Calculated properties

Within r²SCAN, orthorhombic La₂Zn₃Sn₃ (Pmmm, no. 47) is found to have a bulk modulus K of 56 GPa.
Within r2SCAN+rVV10 shifted to the HSE06 gap, trigonal NaTlZrCl₆ (P3̄1c, no. 163) is found to have a direct absorption edge (α = 1 μm⁻¹) of 4.07 eV, a calculated onset energy in excess of the band gap E_g of 0.32 eV, a direct absorption edge (α = 10 μm⁻¹) of 4.23 eV, a linear absorption coefficient (direct transitions, 589 nm) of 0.00 per μm and a η_max of an ideal 0.5 μm thick solar cell (direct transitions only) of 0.0 %.